Simulation summary

K2Ag2GeS4 [Fddd] was studied in PET-MAD corrected by r2SCAN, by classical dynamics (remark: an upper limit), where its log tracer diffusion coefficient of Ag (or its upper limit) at 600 K in the perfect crystal equals -8.29 log₁₀ of cm²/s and its log10 of Ag's ionic conductivity (or its upper limit) at 600 K in the perfect crystal, in dynamics under a potential corrected by DFT equals -3.87 S/cm.

KY₂AgS₄ [R3m, No. 160] (element: Ag, temperature: 600, vacancies: 0) was studied in PET-MAD corrected by r2SCAN, by classical dynamics, where its log tracer diffusion coefficient of Ag (or its upper limit) at 600 K in the perfect crystal equals -4.85 log₁₀ of cm²/s and its log10 of Ag's ionic conductivity (or its upper limit) at 600 K in the perfect crystal, in dynamics under a potential corrected by DFT equals -0.36 S/cm.

Within PET-MAD corrected by r2SCAN+rVV10, by classical dynamics, K2Ag3Ca3Br11 [Cm] (element: Ag, temperature: 600, vacancies: 0) is found to have a log tracer diffusion coefficient of Ag (or its upper limit) at 600 K in the perfect crystal of -5.14 log₁₀ of cm²/s, a log10 of Ag's ionic conductivity (or its upper limit) at 600 K in the perfect crystal, in dynamics under a potential corrected by DFT of -0.81 S/cm and an activation energy of Ag's diffusion in the perfect crystal, in dynamics under a potential corrected by DFT of 0.21 eV.

Within PET-MAD corrected by r2SCAN+rVV10, by classical dynamics, KAgCl₃ [R3̄c, No. 167] (remark: an upper limit) is found to have a log tracer diffusion coefficient of Ag (or its upper limit) at 600 K in the perfect crystal of -8.31 log₁₀ of cm²/s.